- AlAsOV (P4/nmm): HSE06 sizes of the largest moments within atomic spheres (V) 1.32 μB
- Bi2CoRuO8 (Cmmm): HSE06 sizes of the largest moments within atomic spheres (Co) 2.55 μB, sizes of the largest moments within atomic spheres (Ru) 1.24 μB